Q: What does SevenNet-0 (machine-learned potential) give for In2PSb (R3m)?
A: The c44 is 9.77 GPa, the Hill-averaged Poisson ratio is 0.360, the Vickers hardness HV from an empirical formula is 1.784 GPa, the polycrystalline longitudinal elastic wave velocity vl is 3.270 km s⁻¹, the S-wave velocity of the polycrystalline material is 1.528 km s⁻¹ and the Debye temperature derived from elastic moduli is 162.4 K.

Q: What does MACE-MPA-0 (machine-learned potential) give for Co5Cu (P-62m)?
A: The c44 is 65.63 GPa and the Hill-averaged Poisson ratio is 0.306.

Q: What does PET-OMAD-S (machine-learned potential) give for Pt4Al2P3I3 (P3m1)?
A: The c44 is 24.39 GPa and the maximum zone-centre phonon frequency ω_max of the modelled cell is 415.1 cm-1.

Task: estimate the PET-OMat-S (machine-learned potential) result for ThCoPb (P-62m).
Answer: c44 51.67 GPa, maximum zone-centre phonon frequency ω_max of the modelled cell 192.4 cm-1, Hill-averaged Poisson ratio 0.335, polycrystalline longitudinal elastic wave velocity vl 3.534 km s⁻¹, S-wave velocity of the polycrystalline material 1.762 km s⁻¹ and Debye temperature derived from elastic moduli 209.2 K

Task: estimate the SevenNet-0 (machine-learned potential) result for ScAlO3 (R3c).
Answer: c44 95.64 GPa, Hill-averaged Poisson ratio 0.281, polycrystalline longitudinal elastic wave velocity vl 8.849 km s⁻¹, S-wave velocity of the polycrystalline material 4.885 km s⁻¹ and Debye temperature derived from elastic moduli 750.8 K
Experiment gives ScAlO3 (perovskite, Pnma) a longitudinal speed of sound of 10.08 km/s (isotropic aggregate value) and a transverse speed of sound of 5.72 km/s (isotropic aggregate value).

Task: estimate the SevenNet-l3i5+D3(BJ) (machine-learned potential) result for Sn3S2Se4 (P3m1).
Answer: c44 8.91 GPa

Task: estimate the PET-OMAD-S (machine-learned potential) result for Ta2Si3C5 (R3m).
Answer: c44 58.33 GPa and Hill-averaged Poisson ratio 0.300

Q: What does PET-OMAD-S (machine-learned potential) give for TaMoN2 (P-3m1)?
A: The c44 is 265.9 GPa.